Computed values

With DFT-r2SCAN, we obtain for Ta2MnRu [P4/mmm, #123] a dNN(Ta–Mn) of 2.64 Å and a dNN(Ta–Ru) of 2.73 Å. With DFT-r2SCAN, we obtain for YZr5 [P-62m, #189] a Zr–Zr nearest-neighbor distance of 3.19 Å and a dNN(Y–Zr) of 3.29 Å.